Simulation summary

At the r2SCAN molecular dynamics level, the recoil ejection of HfF from the surface of m-HfO2(-111) (bare, then O exchanged for 2 F, 3.1/nm²) (kick along the outward normal to the group HfF as a whole with ligands that it shared with its neighbours, which has 4 Hf-O, 2 Hf-F and 1 F-Hf bonds to the surface and whose Hf lies 1.78 Å below the highest atom, 1.31 nm² cell at 0 K) (remark: not checked against measurements) shows an estimated residual outward kinetic energy of HfF2O after escape, for a recoil energy of 17.88 eV of 1.73 eV, an estimated residual outward kinetic energy of HfF2O after escape, for a recoil energy of 20.44 eV of 3.85 eV and an estimated residual outward kinetic energy of HfF2O after escape, for a recoil energy of 31 eV of 11.19 eV.